Simulation summary

Calculations on a (101̄0) slab of titanium monoselenide (TiSe) [P6₃/mmc] (8.7 Å thick) with rev-vdW-DF2 yield a density of states within about 0.2 eV of the Fermi level of 1.221 states/eV per atom.

Calculations on CoFe [R3̄m] with DFT (PBE) yield a density of states within about 0.2 eV of the Fermi level of 1.162 states/eV per atom, a mean Fermi velocity of 2.810 10⁵ m/s, a spin polarisation near the Fermi level of -44.09 % and a largest spin moment on one atom of 2.408 μB. Experimentally, Fe0.5Co0.5 (alloy) has an ordered moment of 2.9 μB (for Fe, neutron diffraction).